With LAK ΔSCF on r²SCAN geometries, we obtain for amorphous In-Zn oxide (In:Zn = 2:1) (defect-free, quenched sample 7) (remark: such values missed their lab check; a learned potential made the glass) a shift in mean XPS binding energy difference (O 1s − In 3d), referenced to crystalline In₂O₃ of -0.12 eV and a shift in mean XPS binding energy difference (O 1s − Zn 2p), referenced to crystalline ZnO of -0.49 eV.

Calculations on an amorphous mixed oxide of indium, gallium and zinc in the atomic proportions 1:1:4 (quenched structure 6, no defects) with LAK ΔSCF on r²SCAN geometries (remark: such values missed their lab check; a learned potential made the glass) yield a shift in mean XPS binding energy difference (O 1s − In 3d), referenced to crystalline In₂O₃ of 0.04 eV, a shift in the mean binding-energy separation (O 1s minus Ga 2p) with respect to crystalline β-Ga₂O₃ of -0.12 eV and a shift in mean XPS binding energy difference (O 1s − Zn 2p), referenced to crystalline ZnO of -0.20 eV.